First-principles data

## CuInCr4S8 (F-43m), P substituting for S (next to 3 Cr and 1 In), 1 in 16
r²SCAN results
lattice constant a: 10.09 Å
mean distance from the doped site to its 4 nearest neighbours: 2.408 Å
change in volume per atom: -0.191 %

## scandium oxide bromide, Ti_{Sc} in a sheet, 1 in every 8 substituted
HSE results
substitution energy: 1.76 eV

## orthorhombic Ag2HgGeSe2Te2(1 1 0) surface (Fmm2), film thickness 12.3 Å
r²SCAN results
remark: doubtful: the cells may differ in a second way, such as a distortion that only some of them made, so their differences needn't come from the stated change
computed band gap: 0.90 eV

## trigonal Pd3Ni3GeSi2 (P31m)
MGGAC results
density of states within about 0.4 eV of the Fermi level: 0.263 states/eV per atom

## rhombohedral VFe4AlSi2(11-20) surface (R-3m), film thickness 5.9 Å
GGA-PBEsol results
work function: 4.92 eV

## trigonal MgBeZn2Te4(11-20) surface (P3m1), film thickness 6.4 Å
r2SCAN+SOC results
remark: doubtful: it includes the strain energy of another functional's geometry
surface energy: 0.29 J/m2

## rhombohedral Zr2PS2 (R-3m)
DFT-LDA results
density of states within about 0.2 eV of the Fermi level: 0.405 states/eV per atom
shear modulus (Hill average): 34.57 GPa
Young's modulus (Hill average): 86.77 GPa
elastic constant C11: 168.2 GPa
elastic constant C12: 48.34 GPa
elastic constant C13: 21.31 GPa

## tetragonal ThP2S6 (P4_2/m), neutral Vac_{S} (2-fold site), cell size N_atoms = 36
r2SCAN+D3(BJ)-ATM results
computed widest gap near the Fermi level: 2.537 eV
computed gap between filled and empty levels: 2.537 eV

## Pt2ZnGe (P21/m)
GGA-PBEsol results
density of states within about 0.4 eV of the Fermi level: 0.342 states/eV per atom

## tetragonal Cs2SrMgBi2 (P-4m2), neutral Cs_{Sr}, cell size N_atoms = 24
r²SCAN results
mean outward shift of the defect site's first shell of neighbours: 0.212 Å
largest shift of a host atom: 0.215 Å

## GaBPSb (Cm), Se substituting for P (next to 1 B), 1 in 6
DFT-LDA results
remark: doubtful: it includes the strain energy of another functional's geometry
substitution energy: 0.97 eV

## tetragonal SrZn2GeSi (I4mm), neutral Vac_{Si}, 25 atoms per supercell, pure elements as reference
GGA-PBEsol results
defect formation energy: 0.93 eV

## tetragonal Ti3RhPt2(1 0 1) surface (P4/mmm), film thickness 10.9 Å
mBEEF results
remark: doubtful: it includes the strain energy of another functional's geometry
surface energy: 2.28 J/m2

## ScTiIr (P31m)
r²SCAN results
lattice constant a: 6.552 Å
lattice constant c: 4.378 Å

## tetragonal Ti2CoCu(1 1 0) surface (P4mm), film thickness 6.4 Å
r²SCAN results
density of states within about 0.2 eV of the Fermi level: 0.722 states/eV per atom
spin polarisation near the Fermi level: 4.71 %
largest spin moment on one atom: 1.516 μB

## In2SbSe (P4/mmm), Sn substituting for In (next to 2 Sb and 4 Se), 1 in 16
GGA-PBEsol results
density of states within about 0.4 eV of the Fermi level: 0.334 states/eV per atom

## tetragonal Pd3Au4Bi (I4/mmm), neutral Vac_{Bi}, cell size N_atoms = 32
SOGGA results
density of states within about 0.4 eV of the Fermi level: 0.562 states/eV per atom

## tetragonal Hf6Zn4InPb (I4/mmm)
HSE results
density of states within about 0.4 eV of the Fermi level: 0.555 states/eV per atom
energy of mixing from Hf3Zn2In and Hf3Zn2Pb in the P4/mmm structure: -2.229 meV/atom

## B1 yttrium monosulphide(0 0 1) surface, film thickness 8.2 Å
r²SCAN results
computed band gap: 0.00 eV
observed: bulk YS (Fm-3m): band gap 0 eV (a metal, no gap)

## AuAgIn (I4mm), (110) surface, 9.0 Å film
GGA-PBEsol results
remark: doubtful
density of states within about 0.2 eV of the Fermi level: 0.285 states/eV per atom

## monoclinic Ti5Pt3Ni2Ge5 (C2), neutral Vac_{Ge} (site 3 of 3), cell size N_atoms = 30
r²SCAN results
net spin moment of the cell: 2 μB
largest spin moment on one atom: 0.385 μB

## monoclinic Sn2Zr3Se8(1 1 0) surface (C2/m), film thickness 20.0 Å
HSE results
computed smallest direct gap: 1.312 eV

## Pd4Te (P-421c), (001) surface, 14.4 Å film
GGA-PBEsol results
density of states within about 0.2 eV of the Fermi level: 0.611 states/eV per atom

## orthorhombic KNa2P(1 0 0) surface (Pmmn), film thickness 9.8 Å
TASK results
computed smallest direct gap: 1.819 eV

## orthorhombic Pt3PdNi2Si6 (Pmm2)
optB86b-vdW results
remark: doubtful: it includes the strain energy of another functional's geometry
energy of formation: -0.49 eV/atom

## tetragonal V4Rh5(1 0 0) surface (I4/mmm), film thickness 8.0 Å
DFT-LDA results
work function: 4.28 eV

## tetragonal Cs2CuAuBr6(1 0 0) surface (I4/mmm), film thickness 7.5 Å
r²SCAN results
surface energy: 0.13 J/m2

## tetragonal La3Si2C2(1 0 0) surface (I4/mmm), film thickness 7.6 Å
r2SCAN+SOC results
remark: doubtful: it includes the strain energy of another functional's geometry
surface energy: 1.20 J/m2

## monoclinic CdZnS2 (Pm), P_{S} (site 4 of 8), 1 in every 16 substituted
GGA-PBEsol results
lattice constant a: 6.836 Å
lattice constant b: 3.923 Å
lattice constant c: 13.25 Å
mean distance from the doped site to its 4 nearest neighbours: 2.442 Å
change in volume per atom: -0.115 %

## tetragonal W2IrPt(1 1 0) surface (P4/mmm), film thickness 5.8 Å
HSE12s results
remark: doubtful: it includes the strain energy of another functional's geometry
surface energy: 3.60 J/m2

## Ti3CuZn2CdSi2 (Amm2)
PET-MAD-S 1.6 (machine-learned potential) results
energy of formation: -0.32 eV/atom

## trigonal La2Fe3(10-10) surface (P-3m1), film thickness 7.0 Å
HSE results
computed band gap: 0.00 eV